Task: estimate the r2SCAN result for AcSi3 [R-3m, no. 166].
Answer: mass per unit volume 5.99 g cm⁻³, energy above the lowest-energy combination of other phases 236 meV/atom, cohesive energy (E_coh) 4.60 eV atom⁻¹ and N(EF) 0.44 per eV per atom

Task: estimate the r2SCAN result for GeSi2P3 [P4/m, no. 83].
Answer: net magnetic moment μ 0.00 Bohr magnetons per atom